DFT results

GGA-PBEsol gives Co impurity at the fcc Cu Σ9 (221)[1-10] symmetric tilt GB (1.3 solute atoms per nm²) (remark: the same calculation in r2SCAN missed its lab check; the solute's site lies off the boundary plane) a segregation energy at the most favorable segregation site, referenced to the lowest-energy bulk Cu site (negative means segregation is favorable) of 0.00 eV.